Calculated properties

| formula | method | result |
|---|---|---|
| Pca21 HfO2(110) on a F-43m InP(110) substrate | r2SCAN+rVV10 | ideal work of separation 0.867 J/m²; minimum interfacial distance 2.19 Å; interface dipole potential step ΔV -1.13 eV |
| Pbam PbZrO3(001) on a P4mm BaTiO3(100) substrate | r2SCAN+rVV10 | ideal work of separation 2.49 J/m²; minimum interfacial distance 1.97 Å; interface dipole potential step ΔV -0.673 eV |
| C2/c SrAl4O7(001) on a Cmce P(010) substrate | r2SCAN+rVV10 | ideal work of separation 0.293 J/m² |
| Pnma Ni2Si(100) on I4/mcm W5Si3(110) | r2SCAN+rVV10 | ideal work of separation 4.71 J/m²; minimum interfacial distance 2.16 Å; ΔΦ (film relative to the substrate) -0.0131 eV |
| P-3m1 PtS2(0001) on a R-3m BaGeF6(11-20) substrate | r2SCAN+rVV10 | ideal work of separation 0.219 J/m²; minimum interfacial distance 2.90 Å; interface dipole potential step ΔV -0.0380 eV |
| Fm-3m PrN(100) on a C2/c BiVO4(010) substrate | r2SCAN+rVV10 | ideal work of separation 1.05 J/m²; minimum interfacial distance 2.55 Å; interface dipole potential step ΔV -1.67 eV |
| P-3m1 HfS2(0001) on a C2/m Ga4GeO8(001) substrate | r2SCAN+rVV10 | ideal work of separation 0.307 J/m²; minimum interfacial distance 2.85 Å; interface dipole potential step ΔV -0.0146 eV |
| Pm-3m NbRh3(111) on a P63/mmc Nb2GaC(0001) substrate | r2SCAN+rVV10 | ideal work of separation 5.40 J/m²; minimum interfacial distance 2.49 Å; ΔΦ (film relative to the substrate) 0.328 eV |
| I4/mcm Ir3Si(101) on a P4/mmm FePt(101) substrate | r2SCAN+rVV10 | ideal work of separation 4.41 J/m²; minimum interfacial distance 2.54 Å; ΔΦ (film relative to the substrate) 0.352 eV |
| Amm2 La4O4Se3(110) on a F-43m AlP(110) substrate | r2SCAN+rVV10 | ideal work of separation 1.43 J/m²; minimum interfacial distance 1.74 Å; interface dipole potential step ΔV -0.619 eV |
| Pnma LaGaO3(110) on a R-3c Ga2O3(01-12) substrate | r2SCAN+rVV10 | ideal work of separation 1.85 J/m²; minimum interfacial distance 1.90 Å; interface dipole potential step ΔV -1.13 eV |
| Pnma SrZnO2(001) on a Pn-3m Cu2O(111) substrate | r2SCAN+rVV10 | ideal work of separation 1.63 J/m²; minimum interfacial distance 1.85 Å; interface dipole potential step ΔV -1.32 eV |